Formula, Space group, Case, Functional, Remark, Result
Rb2TiCl5, P4/mmm, -, rMS-RPBEl, -, average DOS within approximately ±0.4 eV of the Fermi level 0.270 states/eV per atom; electron spin polarization in an energy window around EF 100 %; maximum local spin moment 0.887 Bohr magnetons
intermetallic AgPtCu2, P2/m, 1/1 superlattice, mBEEF, -, average DOS within approximately ±0.4 eV of the Fermi level 0.359 states/eV per atom
Cd2TeSSe4, C2/m, 1/1 superlattice, DFT (LDA), -, average DOS within approximately ±0.4 eV of the Fermi level 0.230 states/eV per atom
LaYScGaC, Pmmm, 3 + 3 superlattice, DFT (r2SCAN), -, average DOS within approximately ±0.4 eV of the Fermi level 0.451 states/eV per atom
TiCo2As2 (titanium cobalt arsenide), P-3m1, -, DFT (r2SCAN), "doubtful: the average over energy may be far from the value at the Fermi level itself, and can even change the other way", average DOS within approximately ±0.4 eV of the Fermi level 0.791 states/eV per atom
Ag8InSbBi2, P-4m2, 2 + 2 superlattice, EV93, -, average DOS within approximately ±0.4 eV of the Fermi level 0.324 states/eV per atom
LaNbVSi2C, P4/mmm, 1/1 superlattice, TPSS, -, average DOS within approximately ±0.4 eV of the Fermi level 0.596 states/eV per atom
intermetallic Hf2Sc4CuAu, Pmmm, 1/1 superlattice, DFT (r2SCAN), -, average DOS within approximately ±0.4 eV of the Fermi level 1.073 states/eV per atom
Ta4Nb2Mo3W3, R-3m, 1 + 1 superlattice, DFT (LDA), -, average DOS within approximately ±0.4 eV of the Fermi level 0.760 states/eV per atom
Mg4Ru2CuAg, P4/mmm, 2 + 2 superlattice, rMS-RPBEl, -, average DOS within approximately ±0.4 eV of the Fermi level 0.481 states/eV per atom
Co10CuPd, P-6m2, 1 + 1 superlattice, DFT (r2SCAN), -, average DOS within approximately ±0.4 eV of the Fermi level 0.759 states/eV per atom; electron spin polarization in an energy window around EF -64.97 %; maximum local spin moment 1.970 Bohr magnetons
HfNbS2Te2, P3m1, -, hybrid DFT (HSE06), -, average DOS within approximately ±0.4 eV of the Fermi level 0.393 states/eV per atom
PdCuTe2Se2, P2/m, 1/1 superlattice, optB88-vdW, -, average DOS within approximately ±0.4 eV of the Fermi level 0.544 states/eV per atom
La2Y2GePTe2, Cmmm, 1/1 superlattice, DFT (LDA), -, average DOS within approximately ±0.4 eV of the Fermi level 0.342 states/eV per atom
ordered ScTe0.5S0.5, R3m, -, HLE17, -, average DOS within approximately ±0.4 eV of the Fermi level 0.514 states/eV per atom
HfNbSi2C4, Pm, 1/1 superlattice, optB86b-vdW, -, average DOS within approximately ±0.4 eV of the Fermi level 0.287 states/eV per atom